Simulation summary

bare monoclinic HfO2(-111), surface Hf atom (bonded to 5 O, and to 2 F of the adsorbate; 1.3 Å below the adsorbate-free surface's top heavy atom) beside reacted ClF3 (split into ClF (on O) and 2 × F (on Hf)), coverage 0.76 per nm² by r2SCAN ΔSCF on r2SCAN+rVV10 geometries (remark: its lab check passed, but had no case like this; its calibration, in a metal, may not carry over; other products may be lower; less sure for a transition metal in a compound) -> Hf 4f7/2 XPS peak position on a binding-energy scale zeroed at the adsorbate-free surface's vacuum level and calibrated with one measured line 21.85 eV